First-principles data

compound & space group & system & method & Voigt–Reuss–Hill shear modulus [GPa] & VRH-averaged elastic modulus E [GPa] & strain energy Es [meV atom⁻¹] & axial stress under uniaxial loading (tensile positive) [GPa] & νH & polycrystalline longitudinal elastic wave velocity vl [km/s] \\
\hline
Si2GeSn & Fmm2 & -1.5% uniaxial strain along [010] & PBEsol & 31.61 & 81.74 & 1.206 & -1.000 & 0.293 & 5.130 \\